Simulation summary

Within HSE06-D3(BJ) on r2SCAN+rVV10 geometries, a single carbon atom on a suspended single-layer 1H-MoS₂ membrane with one sulfur atom missing from its upper side (where it lands from above) is found to have a calculated gap between the highest occupied and lowest unoccupied states at Γ for a sheet supercell of 80 atoms of 1.57 eV.

Within r2SCAN+rVV10, one P atom on free-standing monolayer h-BN with a six-atom hole (one ring) whose 6 rim atoms each carry one H (where it lands) is found to have a calculated gap between the highest occupied and lowest unoccupied states at Γ for a sheet supercell of 72 atoms of 1.78 eV.

one CO molecule on free-standing monolayer hexagonal BN with a 13-atom nanopore (the three rings meeting at one B) whose 9 rim atoms each bear a single H (in its physisorption well) was studied in HSE06-D3(BJ) on r2SCAN+rVV10 geometries, where its calculated gap between the highest occupied and lowest unoccupied states at Γ for a sheet supercell of 92 atoms equals 4.38 eV.

Within HSE06-D3(BJ) on r2SCAN+rVV10 geometries, one oxygen atom on free-standing monolayer hexagonal BN with a Stone–Wales defect (the relaxed defect's two sides differ, and one is called the upper, where it lands from below) (remark: the atom heals the defect) is found to have a calculated gap between the highest occupied and lowest unoccupied states at Γ for a sheet supercell of 72 atoms of 5.15 eV.

one N atom on free-standing monolayer h-BN with a 21.8° tilt boundary of pentagons and heptagons, with B-B bonds (the relaxed defect's two sides differ, and one is called the upper, where it lands from above) was studied in HSE06-D3(BJ) on r2SCAN+rVV10 geometries (remark: the gap may be that of the cell's other boundary), where its calculated gap between the highest occupied and lowest unoccupied states at Γ for a sheet supercell of 96 atoms equals 2.60 eV.